Compound	System	Method	Remark	Result
aqueous-phase Si–O bond scission by HF + H3O⁺ in the SiO2 model cluster SiF3-OSi(OH)3	extra explicit H2O: 3, etchant: 1 mol/L, preassociated, mechanism: associative	ωB97M-V/C-PCM//B3LYP-D4	this method missed its lab check	complexation free energy at 25 °C (reactant complex minus separated reactants) 28.9 kJ/mol; free energy of the Si–F bond-forming transition state TS1 relative to the isolated reactants at 25 °C 43.6 kJ/mol; Gibbs energy change from the separated reactants to the first intermediate (adduct) at 25 °C 33.1 kJ/mol; ΔG_TS2 relative to the free reactants (Si-O bond forming, T = 25 °C) 52.1 kJ/mol; relative free energy at 25 °C of the adduct formed as the second intermediate, with the sum of the isolated reactants set to zero 41.2 kJ/mol; ΔG(TS3, H transfer) vs. separated reactants at 25 °C 46.4 kJ/mol
the aqueous cleavage of the Si-Si bond of SiH(SiH3)2-SiH3 (a cluster model of silicon) by water (helped by ethylenediamine)	3 further explicit waters, etchant at 1 mol/L, associative path	r2SCAN-D4/SMD//B3LYP-D4	this method missed its lab check	complexation free energy at 25 °C (reactant complex minus separated reactants) 25.9 kJ/mol; free energy of the Si–O bond-forming transition state TS1 relative to the isolated reactants at 25 °C 69.8 kJ/mol; Gibbs energy change from the separated reactants to the first intermediate (adduct) at 25 °C 59.8 kJ/mol; ΔG(separated reactants → TS2) at 25 °C (H transfer with Si–Si bond breaking) 70.8 kJ/mol; G(INT2) − G(separated reactants) at 25 °C (bond broken, new group on the center) 61.8 kJ/mol; ΔG(TS3, H transfer) vs. separated reactants at 25 °C 64.0 kJ/mol
aqueous cleavage of the Si-Sb bond of SiH2(OH)-SbH2 (a cluster model of antimony-doped silicon) by HF	associative pathway, 3 additional explicit waters, etchant concentration 1 mol/L	ωB97M-V/C-PCM//B3LYP-D4	this method missed its lab check	complexation free energy at 25 °C (reactant complex minus separated reactants) 24.4 kJ/mol; free energy of TS1 with respect to the isolated reactants at 25 °C (Si–F formation with 2 H transfers) 61.4 kJ/mol; Gibbs energy change from the separated reactants to the first intermediate (adduct) at 25 °C 54.7 kJ/mol; G(INT2) − G(separated reactants) at 25 °C (bond broken, new group on the center) 31.3 kJ/mol; Gibbs free energy change from the separated reactants to the product complex at 25 °C -68.7 kJ/mol
Si–Si bond rupture in aqueous medium with HF as the etching species (silicon represented by the cluster Si(SiH3)2(OH)–SiH3)	associative pathway, 6 additional explicit waters, etchant concentration 1 mol/L	PBE0-D3(BJ)/SMD//B3LYP-D4	this method missed its lab check	complexation free energy at 25 °C (reactant complex minus separated reactants) 19.1 kJ/mol; free energy of the Si–F bond-forming transition state TS1 relative to the isolated reactants at 25 °C 62.6 kJ/mol; Gibbs energy change from the separated reactants to the first intermediate (adduct) at 25 °C 54.8 kJ/mol; Gibbs free energy of TS2 (Si–Si bond cleavage) relative to the separated reactants at 25 °C 98.8 kJ/mol; G(INT2) − G(separated reactants) at 25 °C (bond broken, new group on the center) 85.8 kJ/mol; Gibbs free energy change from the separated reactants to the product complex at 25 °C -54.3 kJ/mol
oxidation of the Ge–Si bond in the SiGe cluster model GeH2(SiH3)-SiH3 by HO2⁻ in water	multistep oxidation in 1 M etchant with 3 extra explicit solvent waters	DLPNO-CCSD(T)/CBS//B3LYP-D4 plus ωB97M-V/SMD solvation	this method missed its lab check	complexation free energy at 25 °C (reactant complex minus separated reactants) 15.9 kJ/mol; free energy of the Si–O bond-forming transition state TS1 relative to the isolated reactants at 25 °C 38.1 kJ/mol; Gibbs energy change on forming the intermediate (bond not yet broken) from the isolated reactants at 25 °C 14.0 kJ/mol; Gibbs energy of the second transition state relative to the separated reactants (Ge-O forms, Ge-Si breaks and O-O breaks, 25 °C) 33.6 kJ/mol; Gibbs free energy change from the separated reactants to the product complex at 25 °C -422.1 kJ/mol
aqueous cleavage of the Si-O bond of Si(OH)2-O in the ring Si(OH)2O(Si(OH)2O) (a cluster model of strained SiO2) by water	pure water, 3 explicit water molecules added, via the associative pathway	LC-ωPBE-D3(BJ)/SMD//B3LYP-D4	this method missed its lab check	complexation free energy at 25 °C (reactant complex minus separated reactants) -2.7 kJ/mol; free energy of the Si–O bond-forming transition state TS1 relative to the isolated reactants at 25 °C 13.7 kJ/mol; Gibbs energy change from the separated reactants to the first intermediate (adduct) at 25 °C 5.2 kJ/mol; relative free energy at 25 °C of the adduct formed as the second intermediate, with the sum of the isolated reactants set to zero 10.7 kJ/mol; Gibbs free energy change from the separated reactants to the product complex at 25 °C -80.6 kJ/mol
the aqueous cleavage of the Si-O bond of Si(OH)2F-OSiH3 (a cluster model of SiO2) by water (helped by H3PO4)	3 further explicit waters, etchant at 1 mol/L, associative path	PBE0-D3(BJ)/SMD//B3LYP-D4	this method missed its lab check	complexation free energy at 25 °C (reactant complex minus separated reactants) 19.3 kJ/mol; free energy of the Si–O bond-forming transition state TS1 relative to the isolated reactants at 25 °C 53.8 kJ/mol; Gibbs energy change from the separated reactants to the first intermediate (adduct) at 25 °C 46.3 kJ/mol; Gibbs free energy of the second transition state (H transfer) relative to the separated reactants at 25 °C 43.6 kJ/mol; relative free energy at 25 °C of the adduct formed as the second intermediate, with the sum of the isolated reactants set to zero 45.8 kJ/mol; ΔG(TS3, H transfer) vs. separated reactants at 25 °C 46.0 kJ/mol
splitting of the silicon model compound Si(SiH3)2(OH)-SiH3 at the Si-Si bond by the HF2⁻ anion in water	no further explicit waters, etchant at 1 mol/L, associative path	ωB97M-V/C-PCM//B3LYP-D4	this method missed its lab check; with so few waters the separated reactants lie too high, so the etchant seems too reactive	complexation free energy at 25 °C (reactant complex minus separated reactants) 4.1 kJ/mol; free energy of TS1 (Si–F formation with H transfer) relative to the isolated reactants at 25 °C 53.2 kJ/mol; ΔG of the adduct intermediate with respect to the separate reactants at 25 °C 18.6 kJ/mol; free energy of the second transition state (Si–Si bond breaking, 2 hydrogen transfers) with respect to the isolated reactants at 25 °C 57.4 kJ/mol; Gibbs free energy change from the separated reactants to the product complex at 25 °C -109.0 kJ/mol
the aqueous cleavage of the Ge-H bond of GeH3-H by HF2⁻	3 further explicit waters, etchant at 1 mol/L, direct path with no adduct	r2SCAN-D4/SMD//B3LYP-D4	this method missed its lab check	complexation free energy at 25 °C (reactant complex minus separated reactants) 26.3 kJ/mol; G(TS) − ΣG(isolated reactants) at 25 °C for Ge–F formation and Ge–H scission with H transfer 115.2 kJ/mol; Gibbs free energy change from the separated reactants to the product complex at 25 °C 12.2 kJ/mol
Si–Ge bond oxidation by peracetic acid in water (SiH(GeH3)2–GeH3 cluster model of SiGe)	multistep oxidation in 1 M etchant with 3 extra explicit solvent waters	ωB97M-V/SMD//B3LYP-D4	this method missed its lab check	complexation free energy at 25 °C (reactant complex minus separated reactants) 21.8 kJ/mol; free energy of TS1 with respect to the isolated reactants at 25 °C (Si–O formation with 2 H transfers) 97.2 kJ/mol; ΔG of the adduct intermediate with respect to the separate reactants at 25 °C 95.4 kJ/mol; Gibbs energy of the second transition state relative to the separated reactants (Ge-O forms, Si-Ge breaks, O-O breaks and 2 H transfers, 25 °C) 121.2 kJ/mol; Gibbs free energy change from the separated reactants to the product complex at 25 °C -390.8 kJ/mol
Ga-O cleavage by aqueous HO2⁻ (O-O bond preserved) in a Ga(OH)2(H2O)-OGa(OH)2(H2O) cluster representing Ga2O3	3 additional explicit water molecules, 1 M etchant, pathway in which the metal first binds the incoming group	ωB97M-V/SMD//B3LYP-D4	this method missed its lab check; includes the metal's uptake of water; the metal may hold too few waters; forms with a further bridge, which can be much lower, were left out	complexation free energy at 25 °C (reactant complex minus separated reactants) -53.5 kJ/mol; free energy of the Ga–O bond-forming transition state TS1 relative to the isolated reactants at 25 °C -11.4 kJ/mol; G(first intermediate) − G(separated reactants) at 25 °C (intermediate with the bond intact and a new non-water group on the metal) -19.8 kJ/mol; Gibbs free energy of the second transition state (H transfer) relative to the separated reactants at 25 °C -19.5 kJ/mol; G_rel of intermediate 2 after coordination of a new non-water ligand to the metal and before bond cleavage (25 °C, reference: separated reactants) -26.6 kJ/mol; Gibbs free energy of TS3 (2 H transfers) relative to the separated reactants at 25 °C -15.6 kJ/mol
H2SO4-induced splitting of Al(OH)2(H2O)-NHAl(OH)2(H2O) (AlN model cluster) at its Al–N bond under aqueous conditions	route starting with metal binding of the new group, in 1 M pre-associated etchant with 3 extra explicit solvent waters	PBE0-D3(BJ)/SMD//B3LYP-D4	this method missed its lab check; includes the metal's uptake of water; the metal may hold too few waters; forms with a further bridge, which can be much lower, were left out	complexation free energy at 25 °C (reactant complex minus separated reactants) -43.0 kJ/mol; free energy of TS1 (Al–O formation with H transfer) relative to the isolated reactants at 25 °C -32.9 kJ/mol; ΔG(separated reactants → intermediate) at 25 °C, with the bond still intact and a new ligand other than water on the metal -86.9 kJ/mol; ΔG of TS2 vs. separated reactants (Al–N cleavage, 25 °C) -7.1 kJ/mol; Gibbs free energy change from the separated reactants to the product complex at 25 °C -102.4 kJ/mol
Si(CH3)2(OH)–OSi(OH)3 + HF (aqueous Si–O cleavage, low-k organosilicate cluster model)	associative pathway, 3 additional explicit waters, etchant concentration 1 mol/L	ωB97M-V/C-PCM//B3LYP-D4	this method missed its lab check	complexation free energy at 25 °C (reactant complex minus separated reactants) 9.5 kJ/mol; free energy of the Si–F bond-forming transition state TS1 relative to the isolated reactants at 25 °C 93.1 kJ/mol; ΔG of the adduct intermediate with respect to the separate reactants at 25 °C 70.9 kJ/mol; Gibbs free energy of TS2 (Si–O bond cleavage with H transfer) relative to the separated reactants at 25 °C 83.9 kJ/mol; Gibbs free energy change from the separated reactants to the product complex at 25 °C 8.6 kJ/mol
the aqueous oxidation of the Si-Ge bond of Si(OSiH3)(GeH3)2-GeH3 (a cluster model of SiGe under its native oxide) by peracetic acid	3 further explicit waters, etchant at 1 mol/L, one-step oxidation	ωB97M-V/SMD//B3LYP-D4	this method missed its lab check	complexation free energy at 25 °C (reactant complex minus separated reactants) 23.2 kJ/mol; Gibbs energy of the transition state relative to the separated reactants (Si-O forms, Ge-O forms, Si-Ge breaks, O-O breaks and H transfer, 25 °C) 98.7 kJ/mol; Gibbs free energy change from the separated reactants to the product complex at 25 °C -430.2 kJ/mol
aqueous cleavage of the Si-O bond of Si(CH3)3-OSi(OH)3 (a cluster model of a silylated oxide or low-k film) by OH⁻ with N(CH3)4⁺	extra explicit H2O: 3, etchant: 1 mol/L, preassociated, mechanism: associative	ωB97M-V/C-PCM//B3LYP-D4	this method missed its lab check	complexation free energy at 25 °C (reactant complex minus separated reactants) -26.3 kJ/mol; free energy of the Si–O bond-forming transition state TS1 relative to the isolated reactants at 25 °C 61.2 kJ/mol; ΔG of the adduct intermediate with respect to the separate reactants at 25 °C 46.7 kJ/mol; ΔG of TS2 vs. separated reactants (Si–O cleavage, 25 °C) 49.6 kJ/mol; Gibbs free energy change from the separated reactants to the product complex at 25 °C -8.8 kJ/mol
reaction of the OH⁻ anion with Sn(OH)3–OSn(OH)3 (model compound for SnO2) that cleaves the Sn–O linkage in water	1 M etchant, +3 explicit H2O, hydrolytic cleavage	LC-ωPBE-D3(BJ)/SMD//B3LYP-D4	this method missed its lab check; includes the metal's uptake of water; the metal may hold too few waters; forms with a further bridge, which can be much lower, were left out	complexation free energy at 25 °C (reactant complex minus separated reactants) -122.6 kJ/mol; Gibbs energy of the activated complex for tin–oxygen bond rupture minus that of the isolated reactants at 25 °C -79.1 kJ/mol; Gibbs free energy change from the separated reactants to the product complex at 25 °C -87.4 kJ/mol